Calculated properties

Crystal & Case & Functional & Remark & Result \\
\hline
hydroxylated (101) face of α-cristobalite SiO₂ with 4.9 OH nm⁻² present as single silanols & band of the bend of CH bonded to two C and Ru (mixed with the Si-O stretch of OH bonded to Ru and Si; the 5th highest in wavenumber of 5 such; 6 modes per cell) at the reacting site before the step O-Ru(C5H5)* + H2O + H2O → O-Ru(OH)* + CpH + H2O (earlier: RuCp2 binds at O-H and loses Cp as CpH), slab model with a cell area of 1.6 nm² & DFT (PBEsol) & not checked against measurements & IR intensity per cell from the dynamic dipole normal to the surface 28 km/mol \\
a-In-Zn-O (cation ratio In:Zn = 1:3) & O atom (bonded to 1 In and 3 Zn at 1.92 to 2.20 Å), quenched sample no. 6, free of defects & DFT (r2SCAN) & such values missed their lab check; a learned potential made the glass & oxygen-17 quadrupolar coupling C_Q 2.87 MHz; η (EFG) 0.09 \\